First-principles data

CoP<sub>2</sub>SrV (I-4m2, tetragonal) by DFT-PBEsol -> unit cell dimension a 3.793 Å, c 11.79 Å, D<sub>calc</sub> 5.080 g/cm^3, average nearest-neighbor distance ⟨d<sub>NN</sub>⟩ 2.456 Å, shortest nearest-neighbor distance 2.278 Å
Nb<sub>5</sub>Te<sub>4</sub> (I4/m, tetragonal), niobium-site rhodium (12-fold site), 1 in 15 by DFT-r2SCAN (remark: doubtful: the cells may differ in a second way, such as a distortion that only some of them made, so their differences needn't come from the stated change) -> unit cell dimension a 10.34 Å, c 4.020 Å, doped-site bond distance d<sub>avg</sub>, averaged over the 12 nearest neighbours 2.885 Å, ΔV/V (per-atom volumes) 7.603 %